Simulation summary

the reaction Ir(hfac)(CO)2* + O* → Ir(CO)2* + CF3C(O)2CHC(CF3)O* on Ir(111), hfac: hexafluoroacetylacetonate; RPBE//rev-vdW-DF2 (remark: this method puts whole depositions too far uphill); reaction energy with each species adsorbed separately -0.30 eV
bare Ru(10-10) slab, reaction aniline → C6H6N* + H* (by C-H scission), supercell area of 0.92 nm²; RPBE//r2SCAN+rVV10 (remark: not checked against measurements; its electronic state is in doubt; r2SCAN+rVV10's magnetism here may be an artefact); adsorbed-product state energy with respect to the isolated reactants -1.10 eV